zinc-blende SiGe (F-43m), interstitial Mn, an ordered alloy, charge +1, spin 2, about C3v symmetry, nucleus: Si with 4 Ge at 2.39 to 2.40 Å, 4.61 Å from the atom with the most spin, mean of 6 alike by DD-PBE0 on HSE06 geometries -> net spin on the atom (in its Voronoi cell) 0.004 electrons
NbSi₂ (P6₂22, no. 180), Ca impurity, chemical potentials bounded by the elemental phases or spontaneous vacancy formation, competing compounds not considered by r²SCAN (remark: this method missed its lab check) -> equilibrium activation energy of diffusion by Si vacancies, from its most stable site (Nb-rich) 2.03 eV, equilibrium activation energy of diffusion by Si vacancies, from its most stable site (Si-rich) 4.49 eV
InGaZnO₄ in a low-density amorphous state at 4.75 g/cm³, H atom (of a hydroxyl; nearest O at 0.994 and 3.28 Å; its O has Ga at 1.91 Å (which has 4 O), Zn at 1.93 Å (3 O); H at 1.54 Å) at two interstitial H from a split H2 (charge 0; as one H on metal and a hydroxyl; the metals nearest to either H are Zn at 1.6 Å, Ga at 2.5 Å, Zn at 2.5 Å, Ga at 3.2 Å and In at 3.7 Å) by r²SCAN (remark: such values missed their lab check, which had only other elements; a learned potential made the glass) -> quadrupole coupling C_Q of ²H 0.219 MHz, field-gradient asymmetry η 0.07
4H-SiC (P6₃mc, no. 186), Mg on the Si site paired with Be on the Si site, 4H polytype, charge -1, spin 1/2, on the hexagonal site of Si and the hexagonal site of Si, about C1 symmetry, nucleus: Mg with 4 C at 2.06 to 2.19 Å, part of the defect, 2.17 Å from the atom with the most spin by DD-PBE0 on HSE06 geometries (remark: may be spin-contaminated) -> quadrupole coupling eQVzz/h of ²⁵Mg -14.2 MHz, net spin on the atom (in its Voronoi cell) 0.067 electrons
Ti-for-Al substitution at the CSL interface of RuAl(110) and WC-type TaN(0001) (Ta-terminated), most compressed Al site substituted (one solute per 1.51 nm²), 6:10 commensurate cells, misorientation 24.7°, TaN strains 1.6% and -0.5% by r²SCAN (remark: not checked against measurements; an idealized interface, with no sites tried inside the TaN) -> segregation energy from a substitutional site in bulk RuAl (negative if bound) 0.13 eV
reaction Rh(cyclo[CH2CH2CHCHCH2CHCHCH])(EtCp)* → Rh(EtCp)* + cyclo[CH2CH2CHCHCH2CHCHCH]* on Rh(100) by rev-vdW-DF2 (remark: this method missed its lab check; a bond is so stretched that an adsorbate may be little more than its pieces; close to its periodic image, so may depend on the cell's size; the barrier may be far too high, as the path may not begin at the reactant's lowest pose; the path may not begin at the reactant's pose; DFT didn't follow the whole path; the saddle is mainly another motion than the bond's breaking) -> activation barrier from the adsorbed reactant 0.61 eV
TiO₂(101) (anatase, clean surface), surface Ti atom (bonded to 5 O; 4.5 Å below the adsorbate-free surface's top heavy atom) beside reacted XeF2 (split into Xe (with no bond to the surface) and 2 × F (on Ti)), at a coverage of 0.86/nm² by r2SCAN ΔSCF on r2SCAN+rVV10 geometries (remark: its lab check passed, but had no case like this; other products may be lower; less sure for a transition metal in a compound) -> core-level Ti 2p3/2 binding-energy shift (relative to the substrate's own line) -0.17 eV, initial-state part of the Ti 2p3/2 shift (relative to the substrate's own line) -0.22 eV, final-state (screening) part of the Ti 2p3/2 shift (relative to the substrate's own line) 0.05 eV
diamond-cubic Ge (Fd-3m), Nb on Ge's site, at the measured lattice, charge -1, spin 1, about Td symmetry, nucleus: Ge with 3 Ge at 2.44 Å and 1 Nb at 2.53 Å, 2.53 Å from the atom with the most spin, mean of 4 alike by DD-PBE0 on HSE06 geometries (remark: the isotropic part lacks core polarization) -> isotropic ⁷³Ge hyperfine coupling a 14.5 MHz, axial ⁷³Ge hyperfine coupling b (A∥ = a + 2b) 0.38 MHz
clean Si(100)-p(2×2) with buckled dimers, band of the symmetric Hf-Cl stretch of Cl bonded to Hf (one mode per cell) at the reacting site after the step HfCl3* → HfCl2* + Cl* (earlier: HfCl4 dissociates at its bond to Cl), 1.2 nm² supercell by rev-vdW-DF2 (remark: the product may have lower forms) -> harmonic wavenumber 375 cm-1
amorphous In-Ga-Zn oxide (In:Ga:Zn = 4:1:1), O atom (bonded to 4 In at 2.10 to 2.22 Å), defect-free, quenched sample 7 by r²SCAN (remark: such values missed their lab check; a learned potential made the glass; the sign means little, as η is near 1) -> quadrupole coupling C_Q of ¹⁷O -2.11 MHz, field-gradient asymmetry η 0.95
SiH₂CH₃/Cl-covered δ-Ni₂Si(100) (b < a < c, Ni-terminated, 5.7 Cl/nm²), 1.05 nm² surface supercell by r2SCAN+rVV10//rev-vdW-DF2 (remark: the same calculation in rev-vdW-DF2 missed its lab check on clean surfaces; the layer rearranges into a higher form than its reference, and a lower one may exist) -> formation energy (against CH4(g), SiH4(g) and H2(g)) -1.35 eV, change in adsorption energy from the clean surface (positive if weaker) 0.70 eV
wurtzite ZnO with Si on 2.08% of the cation sites and compensating vacancies on 2.08% of the cation sites, stress-free, one quasi-random Zn46SiO48 cell, lowest unconstrained path found for polarization reversal in 48 formula units by r²SCAN (remark: not checked against measurements) -> switching barrier 54.4 meV per formula unit
CuInP₂S₆-type monolayer of CuYP₂S₆, P up, relaxed from a polar starting geometry by PBEsol with spin-orbit coupling (remark: not checked against measurements; another form is lower than the polar one) -> valence band maximum relative to the vacuum above (at Γ) -5.990 eV, conduction band minimum relative to the vacuum above (at K) -4.143 eV
reaction Ti(N(CH3)2)2(NH2)(Cp)* → Ti(HN(CH3)2)(N(CH3)2)Cp(NH)* on N/Ti-terminated TiN(100) by optB88-vdW//rev-vdW-DF2 (remark: the same calculation in rev-vdW-DF2 missed its lab check; further bonds break past the saddle) -> activation barrier from the adsorbed reactant 1.61 eV
non-crystalline SiO₂ with free OH at an areal density of 1.4 nm⁻², etch step (*O)3Si(OH) + HF(g) + H2O(g) → (*O)3SiF + H2O(g) + H2O(g) (HF replacing OH, with H2O as the proton's relay), reacting Si initially has O nearest neighbors at 1.62, 1.63, 1.65 and 1.66 Å and loses its bond to the one at 1.62 Å, 1.45 nm² cell by r2SCAN+rVV10 (remark: not checked against measurements; one patch of a glass that a learned potential made; one site of one small amorphous model; the surface is metastable, as it has a lower form) -> co-adsorption energy of both molecules before reaction (negative if bound) -1.34 eV, reaction energy (from the separated reactants to the separated products) -0.40 eV, reaction energy (from the separated reactants to the adsorbed products, before desorption) -1.20 eV, desorption energy of both gaseous products 0.80 eV
cleavage of Si(SiH₃)(OH)₂-H at the Si-H bond by HF in the presence of H₃O⁺ in aqueous solution, as a model of silicon, 3 additional explicit water molecules, 1 M preassociated etchant, associative pathway by DLPNO-CCSD(T)/CBS//B3LYP-D4 plus ωB97M-V/SMD solvation (remark: this method missed its lab check) -> Gibbs energy of the reactant complex relative to the separated reactants (25 °C) 22.9 kJ/mol, Gibbs energy of the first transition state relative to the separated reactants (Si-F forms and 3 H transfers, 25 °C) 59.3 kJ/mol, Gibbs energy of the intermediate relative to the separated reactants (adduct, 25 °C) 7.9 kJ/mol, Gibbs energy of the second transition state relative to the separated reactants (Si-H breaks and 2 H transfers, 25 °C) 72.9 kJ/mol, Gibbs energy of the product complex relative to the separated reactants (25 °C) -93.1 kJ/mol